First-principles data

Compound & Symmetry & Case & Method & Remark & Result \\
\hline
the reaction CoCp(CO)2* → Co(cyclo[CCHCHCHCH])(CO)2* + H* on Al/Co-terminated CoAl(110) & - & - & rev-vdW-DF2 & this method puts whole depositions too far uphill; the program warned about an electronic state & reaction energy E_rxn, non-interacting separate adsorbates -0.42 eV \\
surface reaction Al(CH3)2ClI* + TiI3* → Ti(CH3)I3* + Al(CH3)ClI* on the Al-terminated γ-TiAl(110) surface & - & - & RPBE//rev-vdW-DF2 & the saddle is only one stage's, and another may be higher; the barrier may be too low, as DFT didn't follow the whole path; DFT didn't follow the whole path & transition-state energy relative to the separately adsorbed reactants 1.23 eV \\
amorphous Al2O3 surface bearing 7.2 OH groups per nm² & - & isopropoxodimethylaluminium adsorbed on a full inhibitor layer of aniline (bound by aniline + OH* → C6H6N* + H2O; 4.5 per nm²), 1.11 nm² of surface per supercell & HSE06-D3(BJ)//r2SCAN+rVV10 & not checked against measurements; one patch of a glass that a learned potential made; the slab has a lower form & ΔE_ads for the molecularly adsorbed state (negative = stable) -0.56 eV \\
gas-phase dissociation InMe2(NH3) → InMe2 + NH3 & - & - & B2GP-PLYP-D3(BJ)//ωB97X-D3(BJ) & not checked against measurements & BDE(0 K) 0.48 eV \\
β-Si3N4 & - & Ca-on-Si substitution (Ca_Si), 1×10²⁰ cm⁻³ of defects in the -2 charge state, neglecting phonon-carrier scattering & HSE06 (partly with r2SCAN force constants) + T-matrix and Boltzmann transport & the same calculation in r2SCAN missed its lab check on dopants that give free carriers; the defect's scattering is probably a little low; this method makes the pure crystal's conductivity far too high & average inverse phonon lifetime due to defects at 2 THz 9.3 ns⁻¹; average inverse phonon lifetime due to defects at 3 THz 260 ns⁻¹; average inverse phonon lifetime due to defects at 4 THz 200 ns⁻¹; average inverse phonon lifetime due to defects at 6 THz 260 ns⁻¹; average inverse phonon lifetime due to defects at 8 THz 210 ns⁻¹; average inverse phonon lifetime due to defects at 12 THz 170 ns⁻¹ \\
dissociative electron ionisation of an isolated TaCl4(OAc) molecule giving neutral TaCl3(OAc), Cl⁺ and 2 outgoing electrons & - & - & r2SCAN-D4//ωB97X-D3(BJ) & not checked against measurements & E_th (thermochemical, 0 K) 17.07 eV \\
zinc-blende BP & F-43m & Y on B's site, neutral, Y relaxed off the site, 1e20 defects/cm³, 300 K, relaxation-time approximation & HSE06 (partly with r2SCAN force constants) + T-matrix and Boltzmann transport & the same calculation in r2SCAN missed its lab check; may not be converged in the phonon mesh; from a small supercell, whose images affect the defect strongly & frequency below which phonons contribute 50% of κ_L 4.8 THz; phonon mean free path ℓ at which the normalised accumulated κ is 50% 100 nm \\
formation of Mo(NH3)F* and F* from Mo(NH3)F2* on the Mo/N-terminated β-Mo2N(001) slab & - & - & harmonic transition-state theory on optB88-vdW//rev-vdW-DF2 & the same calculation in rev-vdW-DF2 missed its lab check on barriers & base-10 logarithm of the forward reaction rate constant in s⁻¹ at 200 °C 3.9; base-10 logarithm of the forward reaction rate constant in s⁻¹ at 300 °C 5.5; base-10 logarithm of the forward reaction rate constant in s⁻¹ at 400 °C 6.5; log₁₀(k_−1/s⁻¹), reverse step, per site with θ = 1 for each reacting adsorbate, T = 300 °C 10.3 \\
amorphous SiO2 bearing 4.1 OH groups per square nanometer & - & O atom (in C2F3O2; bonded to C, and to Si of the surface) of the adsorbed product of the step OH* + CF3COOH → O2CCF3* + H2O, surface coverage 0.69 nm⁻² & r2SCAN ΔSCF on r2SCAN+rVV10 geometries & not checked against measurements; one small patch, and a learned potential made the glass; the surface is metastable, as it has a lower form; the product may have lower forms & ΔBE(O 1s) vs. O bonded to C in CF3COOH(g) 0.35 eV; O 1s BE shift, initial-state part (reference: O bonded to C in gas-phase CF3COOH) 1.40 eV; O 1s core-level shift minus its initial-state part, relative to O bonded to C in gas-phase CF3COOH -1.05 eV \\
lone Cu adatom on two epitaxial Ag monolayers strained to the in-plane lattice of the underlying Mo(110) & - & - & transition-state theory on PBEsol with r2SCAN+rVV10's prefactor & not checked against measurements; probably depends on the cell's size; the added element's arrangement is assumed & hop frequency per pathway in the easiest direction at 25 °C 7.6e+06 s⁻¹; hop frequency per pathway in the easiest direction at 100 °C 1e+08 s⁻¹; hop frequency per pathway in the easiest direction at 250 °C 2e+09 s⁻¹; hop frequency per pathway in the easiest direction at 400 °C 1e+10 s⁻¹ \\
an isolated pair of neutral Mo and Hg atoms & - & lowest electronic state found, relative to the separate atoms & scalar-relativistic PBE0 & not checked against measurements & interaction energy ΔE_int at 2.6 Å 0.022 eV; interaction energy ΔE_int at 2.8 Å -0.196 eV \\
monoclinic ZrO2 & P2_1/c & zirconium–oxygen divacancy (V_Zr–V_O), charge -3, spin 1/2, on the O site with 3 Zr at a mean 2.09 Å, about C1 symmetry, nucleus: O with 4 Zr at 2.11 to 2.30 Å, 2.11 Å from the atom with the most spin & r2SCAN on HSE06 geometries & in a test radical the isotropic part was over 25% off the all-electron value & isotropic part of the ¹⁷O hyperfine tensor -4.79 MHz; electron–nuclear dipolar coupling constant T for ¹⁷O (A∥ = A_iso + 2T) -1.87 MHz \\
In-Ga-Zn oxide (amorphous, 1:1:4 metal atomic ratio) & - & Zn atom (bonded to 4 O; 3.47 Å from the defect) at interstitial H (charge +1; as a hydroxyl; nearest metals Zn at 2.3 Å, Zn at 2.4 Å, Zn at 2.4 Å, Zn at 2.6 Å and Zn at 2.7 Å) & r²SCAN & not checked against measurements; a learned potential made the glass; includes a lasting rearrangement of the glass; without the cell's charged background, about 0.2 eV higher per unit of positive charge; with the core hole its sign may differ & initial-state contribution to the Zn 1s binding energy shift from the average over Zn atoms in the defect-free film -0.25 eV; initial-state zinc 1s core-electron binding energy minus that of the same atom without the defect 0.03 eV \\
amorphous HfO2 surface bearing 6.7 OH groups per nm² & - & tetrakis(dimethylamido)hafnium adsorbed on a full inhibitor layer of butylamine (bound by BuNH2 + OH* → C4H10N* + H2O; 4.2 per nm²), less one molecule per cell,, 1.19 nm² of surface per supercell & r2SCAN+rVV10 & not checked against measurements; one patch of a glass that a learned potential made; the adsorbed precursor has a lower state, perhaps behind a barrier & ΔE_ads for the molecularly adsorbed state (negative = stable) -0.89 eV \\
the transition state in the aqueous cleavage of the Si-O bond of Si(CH3)3-OSiH3 (a cluster model of a low-k organosilicate) by HF with H3PO4 & - & 3 further explicit waters, etchant at 1 mol/L, its parts already together, direct path with no adduct; at this point: Si-F forms, Si-O breaks and 4 H transfers & ωB97M-V/SMD//B3LYP-D4 & - & Si–O(leaving group) Wiberg bond index 0.43; central Si atomic charge (IAO) 1.53 e; intrinsic atomic orbital (IAO) charge of the departing oxygen -0.96 e; Wiberg bond index of the forming Si–F bond 0.30 \\
dissociative electron attachment to gas-phase Nb(NH2)5 forming NH2⁻ and Nb(NH2)4 & - & - & PBE0-D3(BJ)//ωB97X-D3(BJ) & not checked against measurements & E_th (thermochemical, 0 K) 2.11 eV \\